Simulation summary

gaseous GaH2Me, name: dihydrido(methyl)gallium; ωB97X-D3(BJ); central atom–ligand distance d(Ga–H) 1.571 angstrom; d(Ga–C) 1.965 angstrom; smallest angle subtended at gallium by its carbon and hydrogen neighbours 120 °; largest C–Ga–H bond angle 121 °; H–Ga–H valence angle 119 °
gaseous GaHBr, name: bromohydridogallium; ωB97X-D3(BJ); d(Ga–H) 1.595 angstrom; d(Ga–Br) 2.304 angstrom; angle Br-Ga-H 116 °